GdCu2O4 [#88], neutral hydrogen interstitial, supercell size: 28 atoms, reference: pure elements by r²SCAN → formation enthalpy -0.1 eV
Nb2Rh5Pt5 [#12] by GGA-PBEsol → K0 282 GPa
BaMgAg2In (100) [#119], 9.0 Å slab by r2SCAN+SOC → density of states N(E) averaged over approximately EF ± 0.2 eV 0.515 states/eV per atom
RbTlCdSe2 [C2/m] by GGA-PBEsol → K0 13 GPa
Ga6AlAs7 [#119], phosphorus on the arsenic site (site 4 of 4), 1 in every 14 substituted by PBEsol+D3(BJ) (remark: doubtful: it includes the strain energy of another functional's geometry) → ΔE_sub -0.2 eV
Cr2FeRhN [P4/mmm], neutral Fe vacancy, 30-atom cell by GGA-PBEsol (remark: doubtful) → mean outward displacement of first-shell atoms from the defect site -0.168 Å, max. displacement of host atoms 0.168 Å
Ca3Ga4Al2 [#12], neutral aluminum antisite on the calcium site (12-fold site), 27-atom host supercell by GGA-PBEsol → density of states N(E) averaged over approximately EF ± 0.4 eV 0.404 states/eV per atom
Ba2Au4Zn3Ga [#115], neutral hydrogen interstitial, 30-atom host supercell by GGA-PBEsol → density of states N(E) averaged over approximately EF ± 0.4 eV 0.446 states/eV per atom
YRhBC [#129], neutral rhodium vacancy, 32-atom host supercell by r²SCAN → mean outward displacement of first-shell atoms from the defect site 0.146 Å, max. displacement of host atoms 0.232 Å
Hg2Zn4S3Se3 [#1], bismuth on the sulfur site (site 2 of 3), 1 in every 6 substituted by HSE → calculated max. energy gap near EF 0.406 eV, calculated electronic gap between occupied and empty levels 0.000 eV
Mo12IrNiAl2 [#25], neutral aluminum vacancy (site 1 of 2), 32-atom host supercell by r²SCAN → mean outward displacement of first-shell atoms from the defect site -0.043 Å, max. displacement of host atoms 0.066 Å
MoAl5 [#182], tin on the aluminum site (site 2 of 3), 1 in every 30 substituted by r²SCAN → ΔE_sub 1.3 eV
SrMgZnGe2 (100) [#119], 10.9 Å slab by HSE → density of states N(E) averaged over approximately EF ± 0.2 eV 0.304 states/eV per atom
LiCuAg3Zn4 [#44] by r²SCAN → mean interatomic distance between copper and its 12 nearest neighbouring atoms 2.738 Å
PtAg3 [Pm-3m], Au substituting for Pt, 1 in 8 by rSCAN (remark: doubtful: it includes the strain energy of another functional's geometry) → ΔE_sub -0.3 eV
MgY2CrB [P4/mmm] by HSE → magnetization M 0.6 μB per atom